Computed values

Formula; Space group; Case; Functional; Remark; Number of vacant Si sites left; Number of atoms left out of place (interstitial, shifted or on another element's site); Number of atoms that took a like atom's site; Final distance of the struck atom from its site [Å]
Si; Fd-3m; recoiling Si atom, bonded to 4 Si, 144-atom cell at 0 K, kicked along [1 0.31 -0.38], 56° from pointing at a bonded neighbour, on a line that passes 0.2 Å from the Si atom 4.5 Å ahead, one trajectory after a recoil of 17.2 eV; r2SCAN molecular dynamics; from the last frame, without relaxing; 1; 2; 1; 4.3